Ti2In2N (R-3m), (10-11) surface plane, a half layer of N termination above Ti / DFT (r2SCAN) / vacuum work function 4.15 eV
AgCu2SbTe4 (I-42m), (101) surface plane, a half layer of Ag termination above Te / r2SCAN+rVV10 / vacuum work function 4.72 eV
Sc2Zn5In (Amm2), (100) surface, ending in ScZn2In over ScZn3 / DFT (r2SCAN) / vacuum work function 3.84 eV
TmMn12 (I-4m2), (101) surface, ending in half a plane of Mn over Mn and 2 Mn / DFT (r2SCAN) / vacuum work function 4.18 eV
Ti2CO (R3m), (0001) surface plane, a half layer of O termination above Ti / DFT (r2SCAN) / vacuum work function 4.71 eV
VFeB (P-62m), (11-21) surface plane, FeB termination above V / DFT (r2SCAN) / vacuum work function 4.65 eV
anti-Th3P4-type La4Sb3, (100) surface plane, Sb termination above 2 La / r2SCAN+rVV10 / vacuum work function 3.28 eV
Ta4Mn3Fe (Pmmm), (011) surface, ending in TaFe over TaMn / DFT (r2SCAN) / vacuum work function 4.11 eV